First-principles data

When a short-circuited W(110)/Hf0.5Zr0.5O2(001)/W(110) capacitor with a polar Pca2_1 film (8 cation planes thick, ordered alloy, bcc W strained to fit the film, abrupt single-domain model, polarization counted from cubic fluorite, with 1/6 O removed for each outermost cation at its top interface, polarized toward the top interface) is calculated with LDA on r²SCAN+rVV10 geometries (remark: not checked against measurements; includes any change in the interface's reconstruction), the uncorrected energy cost of removing oxygen from the stoichiometric interface, with O2 at 0 K as reference is 5.03 eV per O removed.

We ran spin-polarized r²SCAN+rVV10 on geometries relaxed without spin on the short-circuited TiN(111)/Pca2_1-Hf0.5Zr0.5O2(001)/TiN(111) heterostructure with each electrode terminated by its Ti plane (8 cation planes thick, ordered alloy, rock-salt TiN strained to fit the film, abrupt single-domain model, polarization counted from cubic fluorite, with 1 O removed for each outermost cation at its top interface, polarized toward the top interface) (remark: not checked against measurements; an energy is sensitive to spin; the reference film became distorted at an interface; includes any change in the interface's reconstruction) and found that its uncorrected energy cost of removing oxygen from the stoichiometric interface, with O2 at 0 K as reference is 5.70 eV per O removed.